Simulation summary

Crystal  Space group  Method  Theoretical band gap [eV]
CaBi2Ta2O9  Cmc21  HSEsol  4.13
Rb2Sn2O3  R-3m  HSE  1.74
Ba11W4O23  P1  HSE  4.59
Li4NpO5  I4/m  HSE  4.19
Bi10Mo3O24  C2  HSE  3.82
Bi3Ta12WO36  P1  r²SCAN  1.19
FeBe3Cd4Sn8P16  I-4  HSE  1.65
Li2InAlTe4  C2  an optimally tuned hybrid with spin-orbit coupling  3.01